DFT-r2SCAN predicts that CrNi7As2Te2 [I4/mmm] has a mean Cr Bader volume of 10.1 Å^3, a mean Ni Bader volume of 12.2 Å^3, a mean As Bader volume of 19.8 Å^3 and a mean Te Bader volume of 24.0 Å^3. DFT-r2SCAN predicts that Sc5Ti3N8 [#166] has a mean Sc Bader volume of 8.5 Å^3, a mean Ti Bader volume of 7.9 Å^3 and a mean N Bader volume of 12.8 Å^3. DFT-r2SCAN gives NaCaRhH6 [#216] a mean Na Bader volume of 8.7 Å^3, a mean Ca Bader volume of 13.4 Å^3, a mean Rh Bader volume of 17.3 Å^3 and a mean H Bader volume of 8.7 Å^3. r2SCAN+U predicts that Sr7CaCoFe7O24 [#160] has a mean Sr Bader volume of 14.9 Å^3, a mean Ca Bader volume of 11.9 Å^3, a mean Co Bader volume of 7.0 Å^3, a mean Fe Bader volume of 6.6 Å^3 and a mean O Bader volume of 11.7 Å^3. DFT-r2SCAN gives LaNiPdAl5 [#44] a mean La Bader volume of 22.7 Å^3, a mean Ni Bader volume of 28.4 Å^3, a mean Pd Bader volume of 32.9 Å^3 and a mean Al Bader volume of 11.7 Å^3. DFT-r2SCAN gives SrMg3Ga2 [#71] a mean Sr Bader volume of 20.6 Å^3, a mean Mg Bader volume of 10.5 Å^3 and a mean Ga Bader volume of 46.3 Å^3. r2SCAN+U gives Ni3OF5 [#4] a mean Ni Bader volume of 8.6 Å^3, a mean O Bader volume of 12.5 Å^3 and a mean F Bader volume of 12.2 Å^3. r2SCAN+rVV10 gives C12H8Cl2N2O2Os [#7] a mean N Bader volume of 12.0 Å^3, a mean H Bader volume of 6.1 Å^3, a mean Os Bader volume of 13.9 Å^3, a mean C Bader volume of 10.5 Å^3, a mean O Bader volume of 20.0 Å^3 and a mean Cl Bader volume of 33.5 Å^3. DFT-r2SCAN predicts that TbTiGe [P4/nmm] has a mean Tb Bader volume of 19.4 Å^3, a mean Ti Bader volume of 14.4 Å^3 and a mean Ge Bader volume of 29.7 Å^3. r2SCAN+rVV10 predicts that C13H18O2 [#2] has a mean C Bader volume of 8.2 Å^3, a mean H Bader volume of 6.6 Å^3 and a mean O Bader volume of 15.7 Å^3. r2SCAN+rVV10 predicts that PbLaO2(NO3) [#8] has a mean Pb Bader volume of 24.5 Å^3, a mean La Bader volume of 18.9 Å^3, a mean N Bader volume of 5.5 Å^3 and a mean O Bader volume of 14.0 Å^3. DFT-r2SCAN gives V2CuAl [#123] a mean V Bader volume of 12.3 Å^3, a mean Cu Bader volume of 17.5 Å^3 and a mean Al Bader volume of 11.7 Å^3. r2SCAN+rVV10 gives C8H5NiS3Se2 [#4] a mean Ni Bader volume of 12.7 Å^3, a mean C Bader volume of 10.8 Å^3, a mean H Bader volume of 6.4 Å^3, a mean Se Bader volume of 29.0 Å^3 and a mean S Bader volume of 27.3 Å^3. DFT-r2SCAN predicts that ScHf2ZrAs4 [#10] has a mean Sc Bader volume of 11.0 Å^3, a mean Hf Bader volume of 14.2 Å^3, a mean Zr Bader volume of 14.5 Å^3 and a mean As Bader volume of 26.5 Å^3. DFT-r2SCAN predicts that Ca5V3O12F [P63/m] has a mean Ca Bader volume of 12.1 Å^3, a mean V Bader volume of 7.4 Å^3, a mean O Bader volume of 15.4 Å^3 and a mean F Bader volume of 18.2 Å^3. DFT-r2SCAN gives CoPt3 [#25] a mean Co Bader volume of 10.3 Å^3 and a mean Pt Bader volume of 16.0 Å^3.